Compound  Case  Method  Remark  C_Q (e²qQ/h) of ⁷¹Ga [MHz]  Asymmetry ηQ of the quadrupole coupling tensor
indium gallium oxide (amorphous, 1 In per 5 Ga)  Ga atom (with a share of the trapped electrons; neighbours O at 1.80, 1.92 and 2.10 Å; nearest metal Ga at 2.45 Å; 1.82 Å from the defect) at an O vacancy holding one H (charge -1; as H on metal; the missing O was bonded to 1 In and 2 Ga; nearest metals Ga at 1.3 Å, Ga at 1.8 Å, In at 2.4 Å, Ga at 3.1 Å and Ga at 3.6 Å)  r2SCAN  such values missed their lab check; a learned potential made the glass; the structure isn't a minimum in HSE06; it may ionize in a larger cell; metals trap two of the electrons, and in HSE06 such forms are almost never as stable as charge +1  -41.8  0.63